Computed values

Within DD-PBE0 on HSE06 geometries, Co replacing Hf in baddeleyite-type hafnium oxide (charge -1, spin 2, about C1 symmetry, nucleus: O with 1 Co at 2.02 Å and 2 Hf at 2.02 to 2.03 Å, 2.02 Å from the atom with the most spin) is found to have an isotropic ¹⁷O hyperfine coupling a of -14.6 MHz, an axial ¹⁷O hyperfine coupling b (A∥ = a + 2b) of -5.98 MHz, a quadrupole coupling eQVzz/h of ¹⁷O of -2.04 MHz and a net spin on the atom (in its Voronoi cell) of 0.149 electrons.
An interstitial F atom neighboring N replacing O in α-quartz silica (P3₂21) (charge +1, spin 1/2, about C1 symmetry, nucleus: O with 2 Si at 1.58 to 1.64 Å, 2.68 Å from the atom with the most spin) was studied in DD-PBE0 on HSE06 geometries, where its isotropic ¹⁷O hyperfine coupling a equals -2.95 MHz, its axial ¹⁷O hyperfine coupling b (A∥ = a + 2b) equals -3.30 MHz, its quadrupole coupling eQVzz/h of ¹⁷O equals -5.67 MHz and its net spin on the atom (in its Voronoi cell) equals 0.015 electrons.
Within PBEsol on HSE06 geometries, an interstitial H atom neighboring an interstitial H atom in alpha-alumina (charge -1, spin 1/2, about C1 symmetry, nucleus: O with 4 Al at 1.86 to 1.98 Å and 1 H at 2.04 Å, 2.04 Å from the atom with the most spin) (remark: this charge is never the stable one) is found to have an isotropic ¹⁷O hyperfine coupling a of -36.0 MHz, an axial ¹⁷O hyperfine coupling b (A∥ = a + 2b) of -9.21 MHz, a quadrupole coupling eQVzz/h of ¹⁷O of 2.07 MHz and a net spin on the atom (in its Voronoi cell) of 0.053 electrons.